Simulation summary

Within PBE+U, Li2CrMnO4 [C2/c] is found to have a maximum site-projected spin moment of 3.840 Bohr magnetons.